HSE06 run on B2PAs (space group P-4m2), -3.6% uniaxial strain along [100] finished: theoretical energy gap = 1.4 eV
r²SCAN run on Sc5Nb2O12 (space group C2/m), -0.5% biaxial strain in the (100) plane finished: theoretical energy gap = 0.0 eV